Computed values

According to LAK on r²SCAN geometries, an In atom (bonded to 5 O at 2.08 to 2.19 Å) in InGaZnO4 quenched into the amorphous state at 3 K ps⁻¹ (defect-free, melt-quenched sample 2) (remark: such values missed their lab check, which had only other elements; a learned potential made the glass) has a ¹¹⁵In quadrupolar coupling constant C_Q of -137 MHz.